TlPN2 (#227) | rVV10 | shear modulus (Hill average) 99.70 GPa | Young's modulus (Hill average) 251.0 GPa | elastic constant C11 254.7 GPa | elastic constant C12 133.0 GPa | elastic constant C44 138.8 GPa
Al2NP (#25) | DFT-r2SCAN | volume 14.7 Å³ per atom
Na6OTe2 (#164) | DFT-r2SCAN (remark: without LO-TO splitting) | highest zone-center phonon frequency 375 cm⁻¹
potassium palladium hydride K2PdH2 (#139) | MS2 | volume 20.7 Å³ per atom